{"formula": "VMo", "sg": "No. 74", "xc": "MACE-MPA-0 (machine-learned potential)", "formation energy from the elements [eV atom⁻¹]": -0.13}
{"formula": "CsRb2KS2", "sg": "P-4m2", "xc": "SCAN+rVV10", "formation energy from the elements [eV atom⁻¹]": -1.25}
{"formula": "BeZnSeTe", "sg": "No. 160", "xc": "SevenNet-l3i5+D3(BJ) (machine-learned potential)", "formation energy from the elements [eV atom⁻¹]": -0.46}
{"formula": "LaTiBiO6", "sg": "No. 149", "xc": "SevenNet-l3i5 (machine-learned potential)", "formation energy from the elements [eV atom⁻¹]": -2.33}
{"formula": "ReAgF6", "sg": "R-3", "xc": "WC", "formation energy from the elements [eV atom⁻¹]": -1.99}
{"formula": "LiZnSeCl", "sg": "No. 160", "xc": "DFT (r2SCAN)", "formation energy from the elements [eV atom⁻¹]": -1.39}
{"formula": "Co2TiSi2", "sg": "No. 139", "xc": "MS2", "remark": "doubtful: it includes the strain energy of another functional's geometry", "formation energy from the elements [eV atom⁻¹]": -0.53}
{"formula": "Sc3WO", "sg": "No. 221", "xc": "DFT (PBEsol)", "formation energy from the elements [eV atom⁻¹]": -1.08}